Simulation summary

* SrPt₂InSb [P2₁/m, No. 11]: r2SCAN+SOC density of states within about 0.2 eV of the Fermi level 0.496 states/eV per atom
* Ta5NbMo6 [Immm], (001) surface, 6.8 Å film: DFT-r2SCAN density of states within about 0.2 eV of the Fermi level 1.018 states/eV per atom
* Ni₄CuSe₈ (0 0 1) [F4̄3m, No. 216], 14.8 Å film: r2SCAN+rVV10 density of states within about 0.2 eV of the Fermi level 0.533 states/eV per atom
* Hf₂TiMoN₂ [Amm2, No. 38]: DFT-r2SCAN density of states within about 0.2 eV of the Fermi level 0.487 states/eV per atom
* AuAg4, (001) film, about 10 Å thick ({100} on the underlying cubic axes), with Cu for the outermost Ag: HSE12+SOC density of states within about 0.2 eV of the Fermi level 0.207 states/eV per atom
* VPt₃, (001) slab, about 9 Å thick ({0001} on the underlying hexagonal axes), with Rh for the outermost Pt: HSEsol density of states within about 0.2 eV of the Fermi level 0.744 states/eV per atom
* Hf₃Zn₂ (1 1 0) [P4/mmm, No. 123], 6.8 Å film: DFT-HSE06 density of states within about 0.2 eV of the Fermi level 0.584 states/eV per atom
* V₇Ru (1 0 0) [I4/mmm, No. 139], 8.4 Å film: vdW-DF2 density of states within about 0.2 eV of the Fermi level 1.162 states/eV per atom
* Ta₂MoN₃ (0 1 0) [Pmc2₁, No. 26], 8.9 Å film: DFT-PBEsol density of states within about 0.2 eV of the Fermi level 0.566 states/eV per atom
* AgGaS2 [Pmn21], (010) surface, 15.8 Å film: DFT-PBEsol density of states within about 0.2 eV of the Fermi level 0.040 states/eV per atom
* Hf2AlC MAX phase [P63/mmc], (11-20) surface, 4.9 Å film: DFT-HSE06 density of states within about 0.2 eV of the Fermi level 0.499 states/eV per atom
* Zr4PtSi [P4/mcc], (101) surface, 4.2 Å film: DFT-r2SCAN density of states within about 0.2 eV of the Fermi level 1.164 states/eV per atom
* Ca₄ZnAl (1 1 0) [P4/mmm, No. 123], 10.4 Å film: DFT-r2SCAN (remark: doubtful) density of states within about 0.2 eV of the Fermi level 0.750 states/eV per atom
* MgVRu₂ (1 1 0) [P4/mmm, No. 123], 4.2 Å film: DFT-PBEsol density of states within about 0.2 eV of the Fermi level 1.110 states/eV per atom
* Nb₂Ni [I4/mcm, No. 140]: DFT (LDA) density of states within about 0.2 eV of the Fermi level 1.221 states/eV per atom
* TiFe₂Co₅ (1 0 0) [I4/mmm, No. 139], 3.9 Å film: DFT-PBEsol (remark: doubtful) density of states within about 0.2 eV of the Fermi level 0.961 states/eV per atom, spin polarisation near the Fermi level -52.53 %, largest spin moment on one atom 2.861 μB
* Pd₃AuSn [C2/c, No. 15]: OFR2 density of states within about 0.2 eV of the Fermi level 0.417 states/eV per atom
* AuCu₅ (101̄0) [P6̄2m, No. 189], 7.8 Å film: DFT-PBEsol (remark: doubtful) density of states within about 0.2 eV of the Fermi level 0.420 states/eV per atom
* Ta₄PtNi (1 0 1) [P4/mcc, No. 124], 3.9 Å film: r2SCAN+rVV10 density of states within about 0.2 eV of the Fermi level 1.104 states/eV per atom
* Ta₃MnRu₂ (1 1 0) [P4/mmm, No. 123], 8.6 Å film: r2SCAN+rVV10 density of states within about 0.2 eV of the Fermi level 0.685 states/eV per atom
* SrAu₂Ge₂ (1 1 0) [P4/nmm, No. 129], 6.7 Å film: r2SCAN+SOC density of states within about 0.2 eV of the Fermi level 0.537 states/eV per atom
* CaZn₂AlSi (1 0 0) [I4̄m2, No. 119], 10.0 Å film: DFT-r2SCAN density of states within about 0.2 eV of the Fermi level 0.341 states/eV per atom
* Zr4NbGa3 [I4/mcm], (101) surface, 11.7 Å film: DFT-HSE06 density of states within about 0.2 eV of the Fermi level 0.741 states/eV per atom
* TiPt₄, (001) slab, about 14 Å thick (on the ordered crystal's own axes), with Ir for the outermost Pt: DFT-HSE06 density of states within about 0.2 eV of the Fermi level 0.563 states/eV per atom
* LaScPt₂Ge₂ [P3̄m1, No. 164]: DFT-r2SCAN density of states within about 0.2 eV of the Fermi level 0.329 states/eV per atom
* Au2Cu3InSn6 [P-3m1], (10-10) surface, 3.7 Å film: DFT-PBEsol (remark: doubtful) density of states within about 0.2 eV of the Fermi level 0.426 states/eV per atom
* Cr₃C₂ (chrome carbide) [R3̄c, No. 167], (0001) slab, 4.5 Å film: DFT-PBEsol density of states within about 0.2 eV of the Fermi level 0.847 states/eV per atom, spin polarisation near the Fermi level 5.19 %, largest spin moment on one atom 0.559 μB
* TaSnPtS₆ [Cm, No. 8], two-dimensional structure, 2 layers: DFT-r2SCAN density of states within about 0.2 eV of the Fermi level 0.398 states/eV per atom
* CuIn₃ (1 1 0) [P2₁/m, No. 11], 7.1 Å film: DFT-HSE06 (remark: doubtful) density of states within about 0.2 eV of the Fermi level 0.293 states/eV per atom
* Au₆GeBi₂ (0001) [P3̄m1, No. 164], 12.3 Å film: HSE12 (remark: doubtful) density of states within about 0.2 eV of the Fermi level 0.233 states/eV per atom
* Ni₂ZrGe₂ (1 0 0) [I4/mmm, No. 139], 7.6 Å film: DFT-r2SCAN density of states within about 0.2 eV of the Fermi level 0.896 states/eV per atom
* Ta₃AsP₂ [P6̄m2, No. 187]: DFT-r2SCAN density of states within about 0.2 eV of the Fermi level 0.149 states/eV per atom